Relaxed structures from a DFT study of a Si vacancy near the interface of SiO2 on 4H-SiC(1-100)

They can include metastable forms and reference structures, such as a clean host or a free molecule. Learned potentials proposed many of the starting structures, and made any amorphous part.

A periodic cell (C80H4O69Si111, charge -3, net moment 1 μB), relaxed in r2SCAN:
264
Lattice="12.3112 0 0 0 10.0772 0 -0.1149 0.7693 25.09" pbc="T T T"
C 4.624 7.188 0.15
Si 7.647 5.158 0.21
Si 4.547 5.269 0.164
C 7.775 7.065 0.211
C 1.503 7.176 0.243
H 3.052 10.024 0.174
Si 1.494 5.278 0.319
Si 10.759 5.137 0.351
C 10.756 7.03 0.377
C 6.094 4.571 1.045
Si 6.107 2.688 1.149
Si 3.03 2.786 1.125
C 9.168 4.535 1.137
C 12.299 4.531 1.139
C 3.073 4.679 1.147
Si 6.175 7.766 1.067
Si 0.005 2.652 1.159
Si 9.206 2.692 1.242
Si 12.295 7.746 1.212
Si 3.067 7.751 1.157
Si 9.232 7.752 1.212
C 3.059 9.618 1.194
C 9.205 9.648 1.188
C 12.242 9.625 1.193
C 6.181 9.651 1.165
Si 1.513 0.194 2.047
Si 4.596 0.201 2.034
C 1.543 2.062 2.003
C 4.563 2.099 2.002
Si 7.677 0.187 2.103
Si 10.743 0.182 2.114
C 7.646 2.082 2.073
C 10.759 2.075 2.075
Si 6.116 5.212 2.885
Si 9.212 5.205 2.94
C -0.011 7.092 2.949
C 3.066 7.128 2.917
C 6.161 7.114 2.853
Si 0.041 5.179 2.994
Si 3.011 5.227 2.969
C 9.22 7.104 2.953
C 1.543 4.546 3.713
Si 4.568 2.717 3.807
Si 7.665 2.706 3.842
Si 1.522 2.766 3.816
C 4.598 4.599 3.795
C 7.656 4.593 3.801
C 10.748 4.586 3.822
Si 4.597 7.744 3.788
Si 7.676 7.73 3.817
C 1.508 9.639 3.804
C 4.604 9.637 3.807
Si 10.771 2.71 3.85
Si 1.528 7.714 3.888
Si 10.777 7.716 3.853
C 7.678 9.621 3.852
C 10.748 9.613 3.86
Si -0.009 0.191 4.733
Si 3.042 0.186 4.703
Si 6.127 0.186 4.712
Si 9.22 0.179 4.741
C -0.016 2.081 4.715
C 3.051 2.077 4.694
C 6.12 2.08 4.694
C 9.211 2.077 4.723
Si 4.568 5.241 5.569
Si 7.665 5.223 5.592
Si 10.802 5.207 5.629
C 4.606 7.131 5.572
C 7.674 7.117 5.593
C 10.757 7.109 5.617
C 1.534 7.25 5.62
Si 3.024 2.718 6.457
Si 6.122 2.715 6.462
Si 9.221 2.714 6.5
Si 12.278 2.766 6.485
C 6.124 4.599 6.461
C 9.188 4.599 6.479
Si 0.029 7.708 6.476
Si 3.019 7.733 6.455
Si 6.131 7.743 6.465
Si 9.228 7.733 6.482
C 6.138 9.632 6.486
C 9.212 9.622 6.509
C 12.267 9.634 6.512
C 3.071 9.651 6.494
C 3.215 4.54 6.585
C 12.154 4.545 6.591
C 4.596 2.08 7.335
C 1.494 2.079 7.361
C 7.663 2.08 7.359
C 10.736 2.065 7.413
Si 1.504 10.265 7.357
Si 4.591 10.27 7.351
Si 7.677 10.264 7.366
Si 10.753 10.268 7.394
Si 6.116 5.223 8.228
Si 12.261 5.21 8.233
C 6.144 7.118 8.248
Si 3.032 5.237 8.266
Si 9.219 5.219 8.258
C -0.037 7.113 8.299
C 3.063 7.125 8.28
C 9.213 7.118 8.274
Si 1.485 2.707 9.109
Si 4.591 2.715 9.072
Si 7.664 2.709 9.119
C 7.652 4.596 9.109
Si 1.508 7.738 9.137
Si 4.614 7.732 9.132
Si 7.678 7.745 9.143
C 4.601 9.617 9.131
Si 10.746 2.724 9.175
C 1.486 4.588 9.162
C 4.609 4.601 9.19
Si 10.744 7.74 9.172
C 1.501 9.629 9.16
C 7.68 9.632 9.152
C 10.754 9.63 9.188
C 10.715 4.609 9.256
C 3.052 2.048 9.917
C 6.108 2.071 9.968
C 9.19 2.079 10.037
Si 3.057 10.228 9.995
Si 6.128 10.265 9.99
Si 9.219 10.274 10.041
C -0.016 2.099 10.113
Si -0.024 10.272 10.07
Si 7.65 5.233 10.848
Si 1.479 5.235 10.904
C 1.517 7.126 10.942
C 4.664 7.115 10.941
C 7.68 7.134 10.947
Si 4.646 5.221 10.979
Si 10.708 5.255 11.024
C 10.71 7.149 11.008
Si 3.032 2.702 11.601
Si 6.068 2.678 11.708
Si 9.206 2.692 11.795
C 3.03 4.588 11.757
C 9.118 4.569 11.806
Si 3.106 7.694 11.773
Si -0.03 7.76 11.807
Si 6.171 7.8 11.828
C 3.072 9.568 11.8
C 6.138 9.675 11.772
C 9.218 9.692 11.848
Si -0.018 2.755 11.913
C -0.047 4.649 11.94
C 6.205 4.55 11.876
Si 9.18 7.814 11.871
C -0.022 9.625 11.889
C 1.609 2.05 12.648
C 4.514 2.091 12.596
C 7.599 2.117 12.645
Si 4.588 10.276 12.647
C 10.734 2.088 12.721
Si 1.565 10.225 12.674
Si 7.648 10.329 12.673
Si 10.76 10.293 12.779
O 8.687 4.937 13.188
O 3.276 6.928 13.244
O 12.244 7.108 13.326
Si 2.983 5.334 13.447
Si 7.144 4.439 13.525
O 6.38 7.495 13.473
O 8.978 7.564 13.52
Si 0.085 5.506 13.603
H 10.669 2.478 13.745
O 7.297 2.829 13.908
O 2.118 2.514 13.961
Si 3.76 2.775 14.114
H 4.622 9.828 14.059
O 1.561 5.248 14.213
O 1.71 9.734 14.225
O 7.61 9.723 14.201
O 3.993 4.403 14.344
Si 7.656 8.092 14.329
O 10.817 9.838 14.373
O 11.384 5.096 14.807
O 6.641 5.112 14.882
O 4.193 2.083 15.493
O 2.787 7.754 15.745
Si 1.752 9.01 15.654
O 7.65 7.813 15.934
Si 11.183 9.416 15.887
O 0.232 8.526 15.976
Si 11.323 4.689 16.36
Si 6.096 5.166 16.387
O 11.009 3.1 16.462
O 5.071 6.424 16.466
O 9.96 8.674 16.614
O 11.506 0.617 16.814
Si 3.981 7.541 16.829
O 2.268 10.104 16.755
Si 4.178 2.85 16.911
O 5.466 3.797 16.983
O 2.936 3.873 17.086
O 10.102 5.454 17.08
O 4.617 9.042 17.098
O 0.426 4.938 17.155
Si 8.504 8.351 17.236
O 7.395 5.277 17.302
Si 11.69 2.039 17.475
O 0.93 2.43 17.716
Si 3.574 10.162 17.722
Si 1.52 3.938 17.841
O 4.15 1.589 17.94
Si 8.788 5.536 18.021
O 7.781 9.641 17.965
O 3.244 7.118 18.216
O 8.675 7.147 18.35
O 11.031 2.157 18.938
O 8.902 4.361 19.152
O 3.178 9.605 19.195
O 1.812 4.341 19.374
Si 8.031 10.199 19.506
Si 3.338 8.024 19.561
O 9.607 9.795 19.616
O 7.9 1.787 19.785
O 4.833 7.789 20.115
Si 8.565 3.253 20.329
O 11.71 8.167 20.342
Si 11.29 2.17 20.542
O 2.096 7.605 20.474
O 7.025 9.311 20.471
Si 10.684 9.377 20.752
Si 1.223 4.351 20.886
O 11.551 0.648 21.034
O 0.21 3.093 21.008
O 9.912 2.796 21.108
O 0.394 5.745 21.051
Si 0.621 7.353 21.089
Si 6.109 8.066 21.075
O 6.918 6.665 21.229
O 7.782 4.188 21.428
O 2.46 4.156 21.931
O 9.681 8.983 21.939
Si 7.807 5.659 22.169
O 9.243 6.451 22.292
O 5.469 8.345 22.513
O 0.626 7.916 22.577
Si 9.385 7.894 23.075
O 2.94 8.971 23.113
Si 2.774 4.523 23.497
Si 4.475 8.929 23.638
O 4.138 5.424 23.711
O 7.346 5.472 23.712
Si 1.414 8.794 23.679
O 0.766 10.303 23.678
O 4.988 10.491 23.729
O 7.659 0.89 23.861
O 10.495 0.864 23.886
O 1.487 5.445 23.875
O 7.997 8.22 23.887
H 10.627 5.529 24.014
O 10.659 8.13 24.041
O 2.882 3.262 24.543
Si 11.985 1.03 24.584
Si 6.185 1.111 24.573
Si 9.08 1.2 24.622
O 5.978 2.721 24.747
O -0.101 2.65 24.753
O 9.083 2.823 24.82

A periodic cell (C80H4O69Si111, charge -2), relaxed in r2SCAN:
264
Lattice="12.3112 0 0 0 10.0772 0 -0.1149 0.7693 25.09" pbc="T T T"
Si 7.64 5.156 0.199
Si 4.543 5.264 0.173
C 7.772 7.061 0.209
C 1.501 7.168 0.247
C 4.619 7.18 0.157
H 3.047 10.007 0.18
Si 1.492 5.272 0.325
Si 10.76 5.131 0.353
C 10.753 7.023 0.378
C 6.091 4.566 1.047
Si 6.106 2.683 1.144
Si 3.032 2.773 1.126
C 9.164 4.531 1.13
Si 6.173 7.763 1.065
Si 0.001 2.64 1.162
Si 9.2 2.688 1.235
C 12.302 4.524 1.158
C 3.062 4.668 1.168
Si 3.065 7.74 1.156
Si 9.227 7.749 1.207
Si 12.292 7.739 1.208
C 3.058 9.607 1.202
C 6.179 9.646 1.164
C 9.203 9.644 1.185
C 12.24 9.617 1.196
Si 1.511 0.177 2.046
Si 4.598 0.194 2.033
C 1.541 2.047 2.008
C 4.563 2.092 2.002
Si 7.675 0.184 2.099
Si 10.738 0.178 2.108
C 7.645 2.079 2.071
C 10.754 2.071 2.074
Si 6.117 5.209 2.881
Si 9.199 5.204 2.926
C 3.063 7.118 2.93
C 6.159 7.11 2.855
Si 0.015 5.174 2.991
Si 3.03 5.219 2.979
C 9.216 7.102 2.951
C 12.295 7.084 2.955
C 1.534 4.513 3.709
Si 1.526 2.722 3.814
Si 4.573 2.709 3.804
Si 7.662 2.705 3.837
Si 10.76 2.703 3.844
C 4.605 4.593 3.8
C 7.655 4.592 3.799
C 10.734 4.585 3.817
Si 4.603 7.741 3.793
Si 7.673 7.731 3.815
Si 10.765 7.721 3.848
C 1.507 9.626 3.819
C 4.604 9.632 3.807
Si 1.521 7.708 3.872
C 7.677 9.62 3.85
C 10.744 9.613 3.859
Si -0.018 0.182 4.732
Si 3.05 0.18 4.706
Si 6.128 0.185 4.712
Si 9.214 0.18 4.739
C -0.02 2.074 4.709
C 3.056 2.069 4.694
C 6.121 2.078 4.693
C 9.209 2.077 4.721
Si 4.575 5.231 5.579
Si 7.664 5.228 5.585
Si 10.761 5.23 5.602
C 4.609 7.128 5.576
C 7.672 7.12 5.591
C 10.743 7.12 5.616
C 1.513 7.268 5.646
Si 3.038 2.745 6.449
Si 6.124 2.715 6.461
Si 9.215 2.715 6.496
Si -0.024 2.751 6.469
C 3.205 4.565 6.549
C 6.141 4.599 6.463
C 9.188 4.6 6.481
Si -0.007 7.723 6.5
Si 3.041 7.725 6.478
Si 6.133 7.745 6.47
Si 9.215 7.744 6.488
C 3.066 9.644 6.491
C 6.139 9.633 6.487
C 9.212 9.632 6.51
C 12.267 9.641 6.511
C 12.119 4.565 6.572
C 4.594 2.082 7.33
C 1.5 2.094 7.351
C 7.666 2.083 7.359
C 10.742 2.085 7.407
Si 1.508 10.273 7.36
Si 4.592 10.268 7.353
Si 7.674 10.268 7.371
Si 10.751 10.277 7.397
Si 3.046 5.235 8.24
Si 6.12 5.226 8.229
Si 12.265 5.236 8.25
C 6.147 7.121 8.249
Si 9.215 5.228 8.26
C 3.067 7.127 8.283
C 9.212 7.125 8.274
C 12.269 7.128 8.304
Si 1.489 2.714 9.108
Si 4.593 2.72 9.07
Si 7.665 2.714 9.122
C 1.49 4.598 9.145
C 7.656 4.601 9.109
Si 1.514 7.748 9.143
Si 4.62 7.735 9.14
Si 7.677 7.751 9.149
C 4.602 9.62 9.131
Si 10.751 2.728 9.18
C 4.614 4.604 9.185
C 10.721 4.616 9.239
Si 10.736 7.752 9.182
C 1.503 9.638 9.156
C 7.681 9.637 9.153
C 10.754 9.642 9.186
C 3.053 2.056 9.913
C 6.11 2.077 9.966
C 9.194 2.086 10.033
Si 3.06 10.236 9.999
Si 6.129 10.27 9.995
Si 9.218 10.281 10.047
C -0.012 2.106 10.108
Si -0.021 10.28 10.075
Si 7.65 5.239 10.85
Si 1.486 5.242 10.9
C 1.52 7.134 10.938
C 4.667 7.119 10.941
C 7.682 7.139 10.947
Si 4.65 5.225 10.979
Si 10.714 5.263 11.023
C 10.711 7.156 11.007
Si 3.035 2.707 11.602
Si 6.07 2.683 11.711
Si 9.209 2.695 11.797
C 3.032 4.594 11.75
C 9.122 4.572 11.797
Si 3.109 7.702 11.774
Si -0.028 7.768 11.809
Si 6.173 7.805 11.833
C 3.074 9.575 11.798
C 6.14 9.68 11.772
C 9.22 9.699 11.848
Si -0.014 2.761 11.916
C 6.209 4.556 11.875
C -0.042 4.656 11.932
Si 9.178 7.821 11.877
C -0.019 9.632 11.887
C 1.612 2.056 12.647
C 4.515 2.096 12.593
C 7.603 2.122 12.642
Si 4.59 10.282 12.65
C 10.737 2.094 12.719
Si 1.567 10.23 12.679
Si 7.649 10.334 12.677
Si 10.763 10.299 12.784
O 8.697 4.944 13.176
O 3.276 6.933 13.24
O 12.245 7.112 13.322
Si 2.986 5.339 13.447
Si 7.152 4.448 13.527
O 6.381 7.499 13.473
O 8.977 7.568 13.521
Si 0.087 5.511 13.605
H 10.672 2.485 13.743
O 7.305 2.836 13.903
O 2.12 2.523 13.956
Si 3.763 2.78 14.116
H 4.622 9.832 14.059
O 1.563 5.251 14.208
O 1.714 9.733 14.224
O 7.61 9.726 14.201
O 4 4.408 14.335
Si 7.655 8.095 14.335
O 10.821 9.84 14.371
O 11.386 5.095 14.803
O 6.653 5.121 14.882
O 4.195 2.085 15.491
O 2.789 7.753 15.744
Si 1.754 9.01 15.657
O 7.65 7.814 15.937
Si 11.185 9.416 15.889
O 0.234 8.524 15.97
Si 11.325 4.688 16.36
Si 6.101 5.169 16.389
O 11.013 3.099 16.458
O 5.072 6.423 16.461
O 9.958 8.676 16.61
O 11.512 0.617 16.811
Si 3.983 7.541 16.829
O 2.27 10.105 16.754
Si 4.182 2.85 16.912
O 5.471 3.797 16.974
O 2.94 3.874 17.084
O 0.43 4.938 17.15
O 10.103 5.453 17.075
O 4.619 9.042 17.097
Si 8.506 8.352 17.24
O 7.396 5.281 17.306
Si 11.693 2.039 17.473
O 0.932 2.432 17.716
Si 3.577 10.162 17.722
Si 1.524 3.939 17.838
O 4.154 1.588 17.939
Si 8.792 5.537 18.021
O 7.779 9.64 17.966
O 3.249 7.116 18.217
O 8.682 7.148 18.352
O 11.031 2.152 18.936
O 8.906 4.362 19.154
O 3.18 9.604 19.195
O 1.815 4.342 19.372
Si 8.027 10.2 19.506
Si 3.337 8.023 19.561
O 9.602 9.793 19.62
O 7.899 1.787 19.784
O 4.827 7.788 20.129
Si 8.567 3.251 20.325
O 11.706 8.162 20.346
Si 11.289 2.165 20.539
O 2.093 7.605 20.474
O 7.021 9.313 20.474
Si 10.682 9.375 20.751
Si 1.22 4.346 20.88
O 11.549 0.645 21.038
O 0.211 3.087 21.008
O 9.912 2.793 21.108
O 0.393 5.74 21.054
Si 0.619 7.347 21.084
Si 6.111 8.066 21.075
O 6.927 6.668 21.229
O 7.784 4.184 21.429
O 2.453 4.151 21.936
O 9.683 8.979 21.943
Si 7.806 5.654 22.164
O 9.245 6.439 22.312
O 5.48 8.336 22.524
O 0.625 7.901 22.581
Si 9.385 7.89 23.075
O 2.94 8.957 23.117
Si 2.763 4.511 23.497
Si 4.475 8.919 23.634
O 4.121 5.417 23.73
O 7.333 5.469 23.709
Si 1.413 8.782 23.673
O 0.769 10.294 23.685
O 4.979 10.484 23.735
O 7.655 0.886 23.86
O 10.496 0.856 23.888
O 1.476 5.427 23.892
O 8.001 8.225 23.894
H 10.661 5.508 24.022
O 10.661 8.121 24.046
Si 11.985 1.022 24.581
Si 6.181 1.106 24.568
Si 9.077 1.195 24.614
O 2.876 3.254 24.551
O 5.974 2.717 24.746
O -0.099 2.642 24.759
O 9.084 2.818 24.816

A periodic cell (C80H4O69Si111, charge -2), relaxed in r2SCAN:
264
Lattice="12.3112 0 0 0 10.0772 0 -0.1149 0.7693 25.09" pbc="T T T"
Si 7.686 5.154 0.223
Si 4.577 5.268 0.187
C 7.808 7.058 0.226
C 4.651 7.186 0.159
H 3.063 10.036 0.18
Si 1.524 5.283 0.346
C 1.53 7.176 0.254
Si 10.812 5.134 0.412
C 10.79 7.025 0.399
Si 6.141 2.683 1.15
Si 3.065 2.782 1.135
C 6.127 4.567 1.059
Si 3.097 7.761 1.145
Si 6.208 7.762 1.073
Si 0.024 2.647 1.192
Si 9.229 2.685 1.244
C 0.057 4.531 1.231
C 9.211 4.529 1.166
C 3.089 4.67 1.186
Si 0.013 7.749 1.221
Si 9.262 7.739 1.234
C 3.078 9.632 1.202
C 6.206 9.646 1.167
C 9.23 9.635 1.195
C 12.275 9.63 1.213
Si 4.627 0.202 2.029
C 4.591 2.097 2.002
Si 1.536 0.194 2.072
Si 7.703 0.178 2.108
Si 10.76 0.166 2.125
C 1.571 2.101 2.053
C 7.672 2.074 2.078
C 10.774 2.059 2.076
Si 6.17 5.208 2.894
C 3.108 7.131 2.908
C 6.195 7.109 2.862
Si 3.091 5.247 2.97
Si 9.276 5.188 2.997
C 0.021 7.087 2.962
C 9.256 7.085 2.975
Si 0.038 5.189 3.05
Si 4.599 2.711 3.802
Si 7.692 2.694 3.847
Si 10.783 2.699 3.845
C 4.642 4.597 3.796
C 7.701 4.578 3.821
Si 1.572 7.706 3.843
Si 7.711 7.717 3.831
Si 4.639 7.752 3.786
C 1.538 9.599 3.829
C 4.624 9.642 3.803
Si 1.535 2.752 3.855
C 10.814 4.564 3.891
Si 10.801 7.671 3.894
C 7.698 9.609 3.856
C 10.763 9.577 3.869
C 1.608 4.677 3.982
Si 0 0.15 4.716
Si 3.064 0.187 4.696
Si 6.15 0.184 4.709
Si 9.239 0.158 4.749
C -0.001 2.014 4.661
C 3.066 2.082 4.688
C 6.137 2.074 4.689
C 9.231 2.058 4.731
C 1.729 5.326 5.463
Si 4.591 5.239 5.566
Si 7.73 5.203 5.611
C 1.593 6.944 5.572
C 10.818 7.021 5.65
C 4.636 7.133 5.565
C 7.704 7.099 5.603
Si 11.066 4.977 5.92
C 2.941 4.7 6.344
Si 2.979 2.786 6.426
Si 12.131 2.782 6.369
Si 3.066 7.728 6.444
Si 6.116 2.711 6.454
Si 9.208 2.688 6.514
C 6.139 4.593 6.456
C 9.247 4.555 6.54
Si 0.02 7.669 6.497
Si 6.158 7.742 6.466
Si 9.271 7.683 6.493
C -0.011 9.592 6.485
C 3.035 9.637 6.467
C 6.132 9.634 6.48
C 9.225 9.59 6.51
Si 1.48 0.228 7.338
C 4.543 2.116 7.294
C 1.417 2.158 7.295
Si 4.569 10.281 7.33
C 10.713 2.035 7.424
C 7.64 2.063 7.357
Si 7.677 10.25 7.366
Si 10.757 10.235 7.395
Si 6.092 5.229 8.214
Si 2.958 5.252 8.179
Si 12.086 5.304 8.204
C 6.13 7.123 8.241
Si 9.187 5.208 8.286
C 3.036 7.144 8.253
C 9.203 7.107 8.288
C 12.26 7.18 8.329
Si 4.547 2.729 9.043
Si 1.424 2.741 9.066
Si 7.631 2.712 9.113
C 1.391 4.624 9.062
C 4.54 4.615 9.105
C 7.606 4.599 9.111
Si 4.595 7.746 9.114
Si 7.663 7.746 9.145
Si 1.492 7.782 9.141
C 4.572 9.636 9.105
C 7.661 9.632 9.148
C 1.483 9.672 9.138
Si 10.714 2.719 9.187
Si 10.717 7.761 9.195
C 10.733 9.641 9.193
C 10.654 4.602 9.29
C 3.002 2.079 9.876
C 6.064 2.081 9.94
C 9.153 2.085 10.037
Si 3.032 10.259 9.979
Si 6.102 10.274 9.974
Si 9.192 10.284 10.043
C -0.045 2.114 10.104
Si -0.045 10.29 10.071
Si 7.611 5.241 10.845
Si 1.421 5.258 10.846
Si 4.593 5.233 10.924
C 1.492 7.148 10.922
C 4.634 7.127 10.91
C 7.653 7.14 10.943
Si 10.667 5.262 11.046
C 10.682 7.157 11.013
Si 2.989 2.717 11.572
Si 6.026 2.687 11.684
C 2.978 4.604 11.698
Si 9.168 2.704 11.798
C 6.149 4.56 11.84
C 9.073 4.581 11.814
Si 3.08 7.711 11.751
Si 6.142 7.809 11.817
Si 12.255 7.775 11.802
C 3.044 9.585 11.775
C 6.107 9.684 11.753
C 9.19 9.703 11.844
Si -0.048 2.77 11.908
C 12.236 4.664 11.926
Si 9.149 7.825 11.874
C -0.045 9.639 11.882
C 1.578 2.062 12.633
C 4.472 2.102 12.56
C 7.554 2.128 12.628
Si 4.558 10.29 12.627
C 10.703 2.101 12.714
Si 1.542 10.236 12.669
Si 7.613 10.34 12.663
Si 10.734 10.306 12.779
O 8.622 4.949 13.183
O 3.256 6.939 13.214
O 12.232 7.121 13.317
Si 2.955 5.345 13.405
Si 7.076 4.451 13.507
O 6.348 7.508 13.46
O 8.946 7.573 13.517
Si 0.069 5.518 13.596
H 10.645 2.492 13.739
O 2.091 2.529 13.94
O 7.227 2.839 13.883
H 4.592 9.847 14.039
Si 3.733 2.786 14.089
O 1.546 5.257 14.19
O 1.706 9.738 14.215
O 7.573 9.734 14.188
O 3.973 4.414 14.285
Si 7.623 8.104 14.325
O 10.799 9.847 14.367
O 11.375 5.103 14.803
O 6.585 5.13 14.86
O 4.177 2.102 15.466
Si 1.743 9.011 15.647
O 2.777 7.752 15.738
O 7.626 7.829 15.929
Si 11.17 9.42 15.882
O 0.221 8.53 15.959
Si 11.325 4.694 16.36
Si 6.087 5.168 16.382
O 11.012 3.105 16.459
O 5.063 6.424 16.477
O 9.946 8.674 16.604
O 11.498 0.62 16.809
Si 3.972 7.543 16.825
O 2.259 10.1 16.753
Si 4.172 2.854 16.894
O 5.464 3.795 16.971
O 2.936 3.882 17.075
O 0.431 4.942 17.149
O 10.113 5.46 17.09
O 4.612 9.044 17.082
Si 8.492 8.355 17.231
O 7.411 5.264 17.26
Si 11.692 2.041 17.47
O 0.933 2.433 17.71
Si 3.573 10.162 17.712
Si 1.523 3.941 17.836
O 4.147 1.59 17.916
Si 8.785 5.535 18.011
O 7.785 9.648 17.97
O 3.244 7.127 18.219
O 8.655 7.146 18.339
O 11.039 2.156 18.937
O 8.886 4.367 19.152
O 3.2 9.61 19.194
O 1.819 4.34 19.373
Si 8.039 10.202 19.51
Si 3.355 8.03 19.563
O 9.611 9.789 19.631
O 7.909 1.787 19.792
O 4.847 7.781 20.127
Si 8.571 3.255 20.329
O 11.728 8.172 20.352
Si 11.298 2.173 20.54
O 2.116 7.617 20.487
O 7.035 9.313 20.478
Si 10.696 9.379 20.759
Si 1.231 4.351 20.883
O 11.556 0.654 21.044
O 0.219 3.094 21.014
O 9.923 2.806 21.105
O 0.413 5.75 21.06
Si 0.64 7.358 21.09
Si 6.131 8.061 21.075
O 6.957 6.67 21.244
O 7.798 4.184 21.444
O 2.461 4.159 21.948
O 9.71 8.972 21.959
Si 7.832 5.652 22.183
O 9.277 6.429 22.337
O 5.498 8.333 22.523
O 0.646 7.912 22.588
Si 9.414 7.883 23.092
O 2.965 8.964 23.126
Si 2.774 4.516 23.509
Si 4.503 8.923 23.636
O 4.134 5.418 23.75
O 7.366 5.468 23.73
Si 1.437 8.791 23.679
O 0.798 10.304 23.699
O 5.01 10.486 23.737
O 7.686 0.882 23.867
O 10.531 0.866 23.905
O 1.49 5.431 23.916
O 8.031 8.221 23.911
H 10.765 5.491 24.086
O 10.688 8.11 24.064
Si 12.018 1.035 24.598
Si 6.212 1.106 24.572
Si 9.106 1.193 24.627
O 2.89 3.259 24.565
O -0.054 2.653 24.787
O 6.002 2.716 24.752
O 9.102 2.817 24.823
